Computed values

- clean NiSi(010) (Pnma setting, b the shortest axis), C atom (bonded to 3 H and N; C-N 1.48 Å; one of 2 alike) of intact adsorbed Ta(NMe2)5, surface coverage 0.44 nm⁻²: PBEsol ΔSCF on r2SCAN+rVV10 geometries (remark: not checked against measurements; the thin slab distorts; the surface is metastable, as it has a lower form; at best metastable, as a reacted form is lower) core-level C 1s binding-energy shift (relative to C bonded to 3 H and N in gaseous Ta(NMe2)5, after adding the adsorbate-free surface's work function) -0.40 eV